When gaseous MeSH (name: methanethiol) is calculated with ωB97M-V without VV10//ωB97X-D3(BJ), the μ_tot is 1.50 D.
When an Alᵢ center in B-tantalum pentoxide is calculated with DD-RSH-CAM (remark: a lower state may be missing; this method missed its lab check on levels), the no-phonon line energy for hole trapping by the defect in charge state +2 is 4.84 eV, the lattice relaxation energy for hole capture by the +2 charge state is 1.04 eV, the average phonon energy for hole capture in charge state +2 is 87 meV, the lower bound on the HR factor for hole capture at charge +2 is 12.0, the crossing-point barrier for nonradiative multiphonon hole capture by the center in charge state +2 is 3.48 eV and the luminescence band maximum for radiative capture of a hole by the defect with charge +2 is 3.80 eV.
We ran vdW-DF2 on HfCl4 adsorbed on bare NiAl(110) (coverage 1.08 per nm², intact) and found that its shortest interfacial Hf-Ni bond, adsorbate Hf to substrate Ni is 2.58 Å.
We ran harmonic transition-state theory on RPBE//rev-vdW-DF2 on the Ta(NH₂)I₃*-to-Ta(HI)(NH)I₂* step on an ε-TaN(101̄1) slab terminated by N atoms (remark: the barrier may be far too high, as the path may not begin at the reactant's lowest pose; only an estimate, as no saddle converged) and found that its log10 of the forward rate coefficient in s⁻¹ at 200 °C is -1.8, its log10 of the forward rate coefficient in s⁻¹ at 300 °C is 0.9, its log10 of the forward rate coefficient in s⁻¹ at 400 °C is 2.8 and its log10(k_rev/s⁻¹) at 300 °C is 11.9.
We ran PW6B95-D3(BJ)//ωB97X-D3(BJ) on VOCl₃ + HCl → V(OH)Cl₄ (addition, gas phase) (remark: not checked against measurements) and found that its enthalpy of activation at 298 K (singlet pathway, from separated reactants) is 103.8 kJ/mol.
When single iridium adatom on suspended monolayer HfS₂ (1T polytype) without defects is calculated with RPBE on r2SCAN+rVV10 geometries (remark: not checked against measurements; may not be converged), the permeation barrier across the sheet, referenced to the landing site is 1.96 eV.
When a Zn atom (bonded to 4 O; 3.88 Å from the defect) at an O vacancy (charge +2; the missing O was bonded to 1 Ga and 3 Zn; nearest metals Zn at 2.3 Å, Zn at 2.4 Å, Ga at 2.7 Å, Zn at 2.7 Å and Zn at 3.2 Å) in gallium zinc oxide (amorphous, 1 Ga per 5 Zn) is calculated with r2SCAN (remark: not checked against measurements; a learned potential made the glass; without the cell's charged background, about 0.2 eV higher per unit of positive charge; with the core hole its sign may differ), the Zn 1s XPS binding energy shift (initial-state approximation) referenced to the mean of all Zn sites in the defect-free film is -0.01 eV and the initial-state Zn 1s core-level binding energy shift relative to the same atom in the defect-free structure is -0.01 eV.
When Ir (space group Fm-3m) (in shear on (111) along [1-10], other stresses relaxed) is calculated with r2SCAN (remark: past the first instability in r2SCAN), the E_strain at shear strain γ = 12.2% is 130.9 meV per atom, the E_strain at shear strain γ = 14% is 165.1 meV per atom, the E_strain at shear strain γ = 15.8% is 199.6 meV per atom and the E_strain at shear strain γ = 17.5% is 233.0 meV per atom.
We ran PBEsol ΔSCF on r2SCAN+rVV10 geometries on a Cl atom (bonded to Al of the surface; Cl-surface Al 2.13 Å) of reacted SiH2Cl2 (split into SiH2 (on O) and 2 × Cl (on Al)) on clean α-Al₂O₃(0001) surface (θ = 0.73 nm⁻²) (remark: its lab check passed, but had no case like this; other products may be lower) and found that its Cl 2p3/2 binding energy (referenced to the vacuum level of the adsorbate-free surface, calibrated to one measured line) is 202.91 eV.
We ran RPBE//rev-vdW-DF2 on the reaction SiH3OC(CH3)(CHC(CH3)(O))* → acac* + SiH3* on Si-terminated IrSi(011) (axes b < a < c) (acac: acetylacetonate) (remark: the path may rise further; it probably has a faster way to split; only an estimate, as no saddle converged; further bonds break past the saddle) and found that its transition-state energy referenced to the vapour-phase reactant is 0.88 eV.
We ran HSE06 ΔSCF on r2SCAN geometries on an O atom (neighbours Zn at 1.91 Å (which has 4 O), Ga at 1.92 Å (5 O), Zn at 2.00 Å (4 O), Ga at 2.09 Å (4 O); 2.44 Å from the defect) at interstitial H (charge -1; as H on metal; nearest metals Ga at 1.6 Å, Zn at 2.0 Å, Ga at 2.6 Å, Zn at 3.1 Å and In at 3.2 Å) in amorphous InGaZnO4 of low density (5.53 g/cm³) (remark: not checked against measurements; a learned potential made the glass; usually not the lowest form at this charge; without the cell's charged background, about 0.2 eV higher per unit of positive charge) and found that its ΔEB(O 1s) with respect to the pristine-film O average is -0.33 eV.
We ran HSE06 on a Cuᵢ center in rutile tin dioxide (space group P4₂/mnm) (at the energy minimum of the migration path) (remark: not checked against measurements) and found that its relaxation volume in charge state +2 with the Fermi level at the valence band maximum is 8.9 Å³ and its relaxation volume (charge state +2, electron reservoir at the CBM) is 26.5 Å³.
We ran r2SCAN+rVV10//rev-vdW-DF2 on the reaction C2H6* → C2H5* + H* on Hf/N-terminated HfN(100) (remark: not checked against measurements; the program warned about an electronic state) and found that its ΔE_rxn (species adsorbed separately) is -0.48 eV.
When a 4-layer stack of InSe in AbbA BccB CaaC AbbA stacking (sites lettered from the bottom, anions in capitals) is calculated with HSE06 on r2SCAN+rVV10 geometries (remark: not checked against measurements), the theoretical energy band gap is 1.50 eV.
When the reaction CH3CH2CH2C* → CH3CH2CHC* + H* on Ru(10-11) is calculated with rev-vdW-DF2 (remark: not checked against measurements), the ΔE_rxn (species adsorbed separately) is -0.06 eV.
We ran HSE06 (relaxed in HSE06) on substitutional F at the O site in a-InGaZnO with In:Ga:Zn = 3:1:2 (averaged across sites) (remark: a learned potential made the glass; not checked against measurements; some sites trap no further electrons; some of its traps are shallow in r2SCAN, and may ionise in a larger cell) and found that its (+/−) level's depth below the conduction band minimum is -0.80 eV.
We ran r2SCAN+rVV10 on monoclinic P21/c ZrO₂ co-doped with La (6.25%) and Ta (6.25%) on the cation sublattice (epitaxially strained to the (001) plane of the polar phase at 0% biaxial strain, in its own lowest-energy orientation, single Zr₂₈La₂Ta₂O₆₄ SQS) (remark: not checked against measurements) and found that its one third of the trace of the static dielectric tensor at fixed strain is 21.2, its static ε^S33 in the film frame, long axis along the normal and twofold axis in the plane is 17.4, its average high-frequency dielectric constant ε∞ is 4.95, its smallest principal static relative permittivity, strain-clamped is 17.0, its intermediate principal value of the clamped static dielectric tensor is 22.8 and its maximum principal value of the clamped static dielectric tensor (constant strain) is 23.7.
When the reaction O-H* + Hf(MeCp)2Me2 → O-Hf(MeCp)2Me* + CH4 (Hf(MeCp)2Me2 = dimethylbis(methylcyclopentadienyl)hafnium) on amorphous TiO₂ surface bearing 4.1 OH groups per nm² (1.46 nm² surface unit cell, gas-phase pressure of 10 Pa) is calculated with transition-state theory on optB88-vdW//r2SCAN+rVV10 (remark: not checked against measurements; one patch of a glass that a learned potential made), the −kB d ln k_des/d(1/T) of the gaseous product at 250 °C is 0.25 eV and the log10 k_des (k_des in s⁻¹) for the gaseous product at 250 °C is 10.6.
We ran optB88-vdW//r2SCAN+rVV10 on the reaction [C2H3O2]* + Mo(PhEt)2 → [C2H3O2]Mo(PhEt)* + PhEt (Mo(PhEt)2 = bis(ethylbenzene)molybdenum) at a full inhibitor layer of acetic acid (bound by AcOH → C2H3O2* + ½ H2; 7.4 per nm²) on clean W(110) surface (surface cell area 1.48 nm²) (remark: not checked against measurements) and found that its energy of the adsorbed products relative to the separated reactants is 1.01 eV and its ΔE, separated reactants → separated products is 1.22 eV.
We ran r2SCAN on C_{Si}–Ge_{Si} in β-silicon nitride (charge -1, C1 symmetry, atom: the defect's C, with 3 N as neighbours) (remark: the defect has a further local mode, which wasn't calculated) and found that its Einstein frequency along the stiffest axis (all other atoms fixed) is 933 cm⁻¹, its Einstein-oscillator wavenumber ν̃_E for one atom vibrating along its second-stiffest axis in an otherwise rigid lattice is 923 cm⁻¹ and its Einstein-oscillator wavenumber ν̃_E for one atom vibrating along its axis of smallest force constant in an otherwise rigid lattice is 401 cm⁻¹.
When the Mo(CO)₅/Mo(321) adsorption system is calculated with RPBE//rev-vdW-DF2 (remark: the same calculation in rev-vdW-DF2 missed its lab check), the formation energy referenced to solid Mo and gas-phase CH₄, H₂O and H₂ is 7.33 eV.
When the initial uptake of HfCl4 after the inhibitor aniline (100 Pa; a layer with a one-molecule gap in each cell wherever it stays) on clean Pt(111) vs. amorphous SiO₂ with 4.1 OH/nm² (at 10 Pa precursor) is calculated with transition-state theory on rev-vdW-DF2//r2SCAN+rVV10 (no better than guessing on published processes) (remark: this method missed its lab check on sticking probabilities; first steps on ideal surfaces, not a film's selectivity; one patch of a glass that a learned potential made; the limits are for a further step that takes 1 s or no time; the slab has a lower form; this approach missed its lab check on selectivity), the log10 uptake-rate ratio, Pt(111) over SiO₂, at 350 °C (lower bound) is -4.3 and the upper bound for the uptake rate on Pt(111) relative to that on SiO₂, as log10, at 350 °C is 1.0.
We ran CCSD(T) with measured sublimation enthalpies on the reaction Rh(C2H4)2Cp(g) + 9 HCOOH(g) → Rh(s) + 18 CO(g) + 31/2 H2(g) and found that its enthalpy change of the reaction at 298 K is 11.97 eV.
We ran ωB97M-V//r2SCAN+rVV10 on the etch step *La + *OH + HBr(g) → *La-Br + H2O(g) (HBr turning OH into H2O) on hydroxylated hexagonal La2O3(0001), with 10.0 OH per nm² (1.20 nm² supercell) (remark: not checked against measurements; a higher saddle may lie on the way; a lower path may exist; the saddle covers only a later part of the step; the saddle may be that of another motion; the surface has many forms, and lower ones may exist; the surface is metastable, as it has a lower form) and found that its Ea from the initial state of the path is 0.79 eV and its ETS − E_separated reactants is -1.41 eV.